Computed values

When orthorhombic Pt2Tm5Te2 in Cmcm, no. 63 (temperature: 300) is calculated with Boltzmann equation in r2SCAN, the mean relative phonon linewidth at room temperature (r2SCAN) is 1.9 % and the fraction of the phonon thermal conductivity carried by interband tunneling at room temperature (r2SCAN BTE) is 12.24 %.

We ran r2SCAN+rVV10 on orthorhombic rubidium stannate in Cmcm, no. 63 and found that its volumetric mass density is 4.98 g/cm^3, its decomposition energy (negative if stable) is -42 meV/atom and its E_coh is 4.10 eV/atom.

When rhombohedral Fe4GeAs3 in R3, no. 146 is calculated with r2SCAN, the volumetric mass density is 7.38 g/cm^3, the decomposition energy (negative if stable) is 244 meV/atom, the E_coh is 3.76 eV/atom and the D(E_F) is 0.48 per eV per atom.

When orthorhombic Mn2Lu in Cmcm, no. 63 (j: 0.95, double counting: fixed, bands: r2scan, kelvin: 600) is calculated with r2SCAN+DMFT at 600 K with J = 0.95 eV and a fixed double counting, the change in resistivity ρ on lowering the assumed scattering rate from Γ to Γ/10 is 3 %, the paramagnetic PF (DMFT, 600 K) is 0.2 μW/(cm K²) and the paramagnetic DMFT electronic thermal conductivity at 600 K is 9.1 W/mK.

When chalcopyrite copper aluminium disulphide in I-42d, no. 122 is calculated with HSE06, the N_v*K* for holes (HSE06) is 0.9, the minimum effective mass of holes over all directions at the HSE06 level is 0.98 m0, the HSE06-calculated hole mass m_h along the highest-mass direction is 1.50 m0, the smallest HSE06 direct gap between the top two valence bands near the band edge is 0.09 eV, the assured p-type complexity factor at the HSE06 level is 0.9 and the assured HSE06 hole DOS effective mass is 1.17 m0.

We ran r2SCAN+U on Pb2MnWO6 in Fm-3m (remark: with spin-orbit coupling) and found that its decomposition energy (negative if stable) is 53 meV/atom.

We ran r2SCAN on cubic Rh3Sb in Pm-3m, no. 221 and found that its cell volume per atom is 15.1 Å^3/atom.

We ran a photodiode's simulation (drift-diffusion, with HSE06's gap and AMSET on r2SCAN's bands) on cubic aluminium trifluoride in Pm-3m, no. 221 and found that its bandwidth-efficiency product (BEP) is 0.00 GHz and its QE (λ = 193 nm) is 0.00 %.

When orthorhombic AlNi3Y4 in Pmm2, no. 25 is calculated with r2SCAN, the intermediate principal plasma energy normalized to the largest is 0.82, the integrated solar absorptance A_sol of an optically flat surface is 39 %, the daylight transmittance at a film thickness of 10 nm is 28 %, the plasmonic FOM (−Re ε/Im ε) at 633 nm is 0.36, the reflectance (633 nm) is 59 % and the absolute reflectance anisotropy between polarizations at 633 nm is 2 points.

We ran TASK on BeCdSi2As4 in I-4 and found that its calculated direct–fundamental bandgap difference (TASK) is 0.09 eV.

When rhombohedral SnNiF6 in R-3, no. 148 is calculated with r2SCAN+U, the formation energy per atom is -2.59 eV/atom.

When cubic HfSc3O in Pm-3m, no. 221 is calculated with PBEsol, the volumetric mass density is 6.20 g/cm^3, the decomposition energy (negative if stable) is 120 meV/atom and the D(E_F) is 1.41 per eV per atom.

We ran r2SCAN on rhombohedral VTi6O12 in R-3, no. 148 and found that its site magnetic moment (max.) is 1.70 μ_B, its μ_0M is 0.31 T, its abs(P(E_F)) is 100 % and its FM stabilisation energy against the most favourable competing order is 69 meV per magnetic atom.

We ran HSE06, on the structure from r2SCAN, of the electrons alone, at long wavelengths on monoclinic HfSi2O6 in C2/c, no. 15 and found that its Δn (HSE06) is 0.042 and its HSE06 refractive index is 1.681.

When anti-CdI2-type ditantalum carbide is calculated with the Boltzmann equation for a metal (on r2SCAN's electron-phonon coupling, with PBEsol's spin-orbit correction), the r2SCAN electron mean free path at room temperature, including any spin-orbit correction is 14.0 nm, the r2SCAN electron-phonon resistivity at room temperature, SOC-corrected where applicable is 26.74 uOhm cm, the line resistivity at 8 nm linewidth and 300 K (square cross-section, r2SCAN with any spin-orbit coupling correction) is 55.1 uOhm cm, the r2SCAN Drude scattering time τ of electrons at room temperature, including any SOC correction is 24.6 fs, the r2SCAN electrical resistivity anisotropy ratio (max/min, including any SOC correction) is 1.38 and the r2SCAN electron-phonon resistivity at room temperature in the lowest-resistivity direction, including any SOC correction is 21.85 uOhm cm.

When orthorhombic Au11Sr3 in Immm, no. 71 is calculated with r2SCAN, the magnetic moment per atom is 0.00 μ_B/atom.